Ti3PdO (Cmcm)
functional: r²SCAN
mean Bader basin volume (Ti): 11.3 Å³
mean Bader basin volume (Pd): 24.2 Å³
mean Bader basin volume (O): 10.0 Å³

orthorhombic Ga8Cu3La3 (Immm)
functional: r²SCAN
plasma frequency: 2.56 eV
rms Fermi velocity: 4.71 ×10⁵ m/s
resistivity times mean free path: 38.7 ×10⁻¹⁶ Ω m²
lowest plasma frequency: 2.20 eV
highest plasma frequency: 2.78 eV
resistivity times mean free path along best axis: 32.1 ×10⁻¹⁶ Ω m²

monoclinic RuCaN3 (P2/m)
functional: r²SCAN
colour CIELAB (L*): 79
colour CIELAB (a*): 1
colour CIELAB (b*): 4
colour CIELAB (C*): 5

monoclinic Sr6Sb2AsP (P21/c)
functional: r2SCAN+rVV10 shifted to the HSE06 gap
refractive index at long wavelengths: 2.74
electronic permittivity: 7.49
refractive index at 589 nm: 3.59
birefringence at long wavelengths: 0.069
birefringence at 589 nm: 0.231
onset of direct absorption at 1 per μm: 1.69 eV

Cs2UI4Br2 (P-1)
functional: r2SCAN+U
effective density of valence states at 300 K: 7.9e+19 per cm³
distance to the next valence band of its spin: 0.02 eV
distance to the valence top of the other spin: 0.29 eV

tetragonal Al4Au3Ac2Ge (P-4m2)
functional: r²SCAN
nearest neighbours (Au–Al): 2.57 Å
nearest neighbours (Al–Ge): 2.64 Å
nearest neighbours (Ac–Al): 3.45 Å

triclinic C6H6KNaO7 (P-1)
functional: r2SCAN+rVV10
bulk over shear modulus: 1.79
longitudinal sound speed: 4.73 km/s
transverse sound speed: 2.68 km/s
mean sound speed: 2.98 km/s
Debye temperature: 409 K
minimum lattice thermal conductivity: 1.2 W/(m K)

orthorhombic Ru2CaC2 (Fddd)
functional: r²SCAN
shear modulus: 65.9 GPa
Young's modulus: 179 GPa
Poisson ratio: 0.35
density: 6.58 g/cm³
hydrostatic bulk modulus: 204 GPa
universal anisotropy index: 0.82